Crystal, Method, Remark, Reaction energy with each species adsorbed separately [eV]
bond scission in adsorbed C2H6 to give 2 CH3* on Ir(211), RPBE//rev-vdW-DF2, not checked against measurements, -0.62